compound & space group & case & functional & result \\
\hline
La2PdCuGe2 & P-6m2 & +2.4% uniaxial strain along [1-100], other dimensions held & HSE06 & calculated electronic band gap 0.00 eV \\
Fe3PtNi2 & Cmmm & - & LDA & DOS within ~0.2 eV of EF 0.777 states/eV per atom; spin polarisation in the vicinity of the Fermi level -19.29 %; maximum local spin moment 2.549 Bohr magnetons \\